DFT results

diffusion of the Si vacancy along the coincidence interface of B20 CoSi(001) with Ta-terminated WC-type TaN(0001), matched at 8:21 surface cells, rotated by 0°, TaN strained by -0.5% and -1.5% by RPBE (remark: the same calculation in r2SCAN missed its lab check; an idealized interface; not relaxed in its magnetic state; the interface was relaxed in a higher electronic state) → E_segr vs the same defect in bulk CoSi (<0 = bound) -1.42 eV